Simulation summary

Compound  Space group  Case  Method  Remark  Result
isolated neutral Sc–Br atom pair  -  lowest state found, positive when the dipole vector (− to +) points toward Br  scalar-relativistic r2SCAN  -  dipole moment (0.25 Å apart) 2.80 D; dipole moment (0.3 Å apart) 1.76 D; dipole moment (0.35 Å apart) 0.97 D; dipole moment (0.4 Å apart) 0.12 D; dipole moment (0.45 Å apart) -3.11 D; dipole moment (0.5 Å apart) -3.15 D
low-density a-InGaZnO4 (ρ = 4.75 g/cm³)  -  O atom (bonded to 1 In and 2 Ga; 3.18 Å from the defect) at interstitial H (charge -1; as H on metal; nearest metals In at 1.9 Å, Zn at 1.9 Å, In at 2.3 Å, Ga at 3.1 Å and In at 3.3 Å)  LAK on r2SCAN geometries  such values missed their lab check; a learned potential made the glass; usually not the lowest form at this charge; includes a lasting rearrangement of the glass  quadrupole coupling C_Q of ¹⁷O 5.69 MHz
Ta3N5  Cmcm  B on N's site, on the 4c site with 4 Ta neighbours at a mean 2.14 Å  HSE  -  transition level above valence band (+5/+2) 1.76 eV; transition level below conduction band (+5/+2) 0.51 eV; transition level above valence band (+2/0) 2.09 eV; transition level below conduction band (+2/0) 0.18 eV
isolated neutral Sr–Ag atom pair  -  head-on impact, CM-frame energies, lowest electronic state obtained  scalar-relativistic CCSD(T)  not checked against measurements  distance of closest approach (at 1 eV) 2.174 Å; distance of closest approach (at 3 eV) 1.995 Å; distance of closest approach (at 10 eV) 1.719 Å; distance of closest approach (at 30 eV) 1.448 Å; distance of closest approach (at 100 eV) 1.157 Å; distance of closest approach (at 300 eV) 0.918 Å
Al(CH3)2Cl + TiI4 → Al(CH3)2ClI + TiI3 reaction with all species adsorbed on Al-terminated Al3Ti(110)  -  -  rev-vdW-DF2  this method missed its lab check; an adsorbate has partly split; close to its periodic image, so may depend on the cell's size; only an estimate, as no saddle converged  activation barrier from the separately adsorbed reactants 0.21 eV
amorphous Ta2O5 with 4.7 OH per nm²  -  HfCl4 adsorbed on a full inhibitor layer of acetylacetone (enol) (bound by Hacac + OH* → C5H7O2* + H2O; 3.1 per nm²), less one molecule per cell,, 1.27 nm² cell  r2SCAN+rVV10  one patch of a glass that a learned potential made; the slab has a lower form  shortest distance from the molecule's Cl to the surface's H 2.04 Å; shortest distance from the molecule's Hf to the surface's O 2.24 Å; shortest distance from the molecule's Hf to an inhibitor's O 2.06 Å; height of the precursor's Hf above the undisturbed layer's top heavy atom -1.8 Å; net Bader charge of the adsorbed molecule -0.15 e
metathesis reaction SiF4 + Al(CH3)3 → SiF3CH3 + Al(CH3)2F in the gas phase  -  -  PW6B95-D3(BJ)//ωB97X-D3(BJ)  not checked against measurements  activation enthalpy at 298 K (from separated reactants, singlet path) 20.1 kJ/mol
planar-constrained hexagonal h-AlN with 8.33% of the cations replaced by Mg and 8.33% by Hf  -  zero pressure, one Al40Mg4Hf4N48 SQS  r2SCAN+rVV10  not checked against measurements  energy relative to the wurtzite phase 145.3 meV per formula unit